GeRu2Si (Fm-3m), neutral Va_{Si} defect, vs. pure elements, 32 atoms/cell | r2SCAN | defect formation energy: 1.13 eV
Ag3Au2Pd2 (C2/m), (110)-oriented surface, 3.7 Å thick film | LDA (remark: doubtful) | density of states within about 0.2 eV of the Fermi level: 0.529 states/eV per atom
PdV2 (P4/nmm) | r2SCAN | volume: 13.8 Å³ per atom
Ga2InSb3 (Cmc2_1), (110)-oriented surface, 8.6 Å thick film | HISS | theoretical band gap: 1.64 eV
O4SiZn2 (I-42m), (101)-oriented surface, 4.0 Å thick film | LDA (remark: doubtful: it includes the strain energy of another functional's geometry) | surface energy: 0.82 J/m²
Co3Cr, (0001)-oriented film, thickness ≈ 8 Å, Ni substituted for the outermost Co | r2SCAN (remark: doubtful: the cells may be in different spin or electronic states, so their differences needn't come from the stated change) | work function: 4.64 eV
Co8V (I4/mmm) | PBEsol (remark: doubtful) | volume: 10.5 Å³ per atom
Hg3Zn5SSe7 (Pm), neutral S interstitial, 32-atom cell | r2SCAN | largest shift of a host atom: 1.251 Å
purple gold (Al2Au), Ta_{Al} defect, 1-in-32 replacement | BEEF-vdW (remark: doubtful: it includes the strain energy of another functional's geometry) | substitution energy: 1.85 eV
IrNb8 (I4/mmm), (110)-oriented surface, 6.8 Å thick film | r2SCAN | density of states within about 0.2 eV of the Fermi level: 1.002 states/eV per atom
CoPdPt2Cu10 (Pm) | HSE06 (remark: doubtful: it includes the strain energy of another functional's geometry) | energy of mixing from CoPtCu5 and PdPtCu5 in the R3m structure: -21.00 meV/atom
Cd4HgO5 (C2/m) | r2SCAN | lattice constant a: 11.12 Å | lattice constant b: 3.349 Å | lattice constant c: 8.217 Å | density: 9.123 g/cm³ | mean distance to the nearest neighbour: 2.345 Å | β of the conventional cell: 119.7 °
OS2Sb2 (P4/nmm) | r2SCAN+D3(BJ) | onset of strong absorption (10 per μm): 0.748 eV | reflectance at 589 nm: 51.78 % | refractive index at 589 nm: 3.243 | extinction coefficient at 589 nm: 2.983 | refractive index at 193 nm: 1.188 | extinction coefficient at 193 nm: 2.302 [experiment: OS2Sb2 (kermesite, P-1): refractive index 2.75 (at 589 nm, anisotropic crystal)]
BaCu8P4 (P-1), Zn substituting for Cu (11-fold site), 1 in 16 | r2SCAN | substitution energy: 0.10 eV
Ca2LaO6Ta (C2/m) | r2SCAN+D3(BJ)-ATM | volume: 14.2 Å³ per atom
BiInSb6Te12 (P1), neutral Va_{Te} defect (site 1 of 12), supercell of 40 atoms | mBEEF | theoretical widest gap near the Fermi level: 0.241 eV | theoretical gap between filled and empty levels: 0.241 eV
F4OV2 (C2/c) | HISS | mean electron mass: 4.57 electron masses
Cd2O4Sn (C2/m), (110)-oriented surface, 12.5 Å thick film | r2SCAN | ionization potential: 6.57 eV
HfSiTa (P4/nmm), (100)-oriented surface, 11.3 Å thick film | LDA (remark: doubtful: it includes the strain energy of another functional's geometry) | surface energy: 2.93 J/m²
Na2Ge3P3 (P-1), Ca substituting for Na (12-fold site), 1 in 8 | PET-OMat-S (machine-learned potential) | substitution energy: -0.96 eV
BaHfS4Sr (Cmmm) | PBEsol (remark: doubtful) | mean electron mass: 0.23 electron masses
CoSn (P63/mmc), (10-10) surface, 10.0 Å film | PBEsol | surface energy: 1.45 J/m²
Co3FeNi2 (P3m1) | SevenNet-0 (machine-learned potential) | elastic constant C44: 42.39 GPa | Poisson's ratio (Hill average): 0.280 | longitudinal speed of sound in a polycrystal: 4.711 km/s | transverse speed of sound in a polycrystal: 2.603 km/s | elastic Debye temperature: 395.9 K
Mn4VZr (F-43m), neutral vanadium-on-Mn antisite defect, supercell of 24 atoms | PBEsol | mean outward shift of the defect site's first shell of neighbours: 0.023 Å | largest shift of a host atom: 0.031 Å